First-principles data

When Sc2BiTe (space group P63/mmc) is calculated with r2SCAN+rVV10, the shear modulus is 39 GPa and the Young's modulus is 99 GPa.
When Ru3Os (space group P63/mmc) is calculated with r²SCAN, the shear modulus is 226 GPa and the Young's modulus is 561 GPa.
We ran r2SCAN+rVV10 on PbBr4 (space group P21/c) and found that its shear modulus is 5 GPa and its Young's modulus is 13 GPa.
When DyAuGe (space group No. 186) is calculated with r²SCAN, the shear modulus is 51 GPa and the Young's modulus is 131 GPa.
When HoSbTe3 (space group No. 160) is calculated with r2SCAN+D4, the shear modulus is 19 GPa and the Young's modulus is 48 GPa.
We ran r2SCAN+U on La3CuO6 (space group No. 10) and found that its shear modulus is 53 GPa and its Young's modulus is 141 GPa.
When Sc2HfN3 (space group Immm) is calculated with r²SCAN, the shear modulus is 184 GPa and the Young's modulus is 439 GPa.
We ran r²SCAN on Ni7RhGe8 (space group No. 2) and found that its shear modulus is 70 GPa and its Young's modulus is 183 GPa.
When InAsTe3 (space group No. 14) is calculated with r2SCAN+rVV10, the shear modulus is 9 GPa and the Young's modulus is 22 GPa.
When CaLaSn2 (space group No. 59) is calculated with r²SCAN, the shear modulus is 31 GPa and the Young's modulus is 77 GPa.
We ran r2SCAN+U on Li5Ni3Mn2O10 (space group No. 2) and found that its shear modulus is 81 GPa and its Young's modulus is 202 GPa.
When Li2NiSi (space group No. 216) is calculated with r²SCAN, the shear modulus is 58 GPa and the Young's modulus is 144 GPa.